Calculated properties

compound & symmetry & method & mean density of states in a window of roughly ±0.4 eV centred on E$_{F}$ [states/eV per atom] \\
\hline
Ca$_{5}$Cd & P4/mmm & LDA & 1.005 \\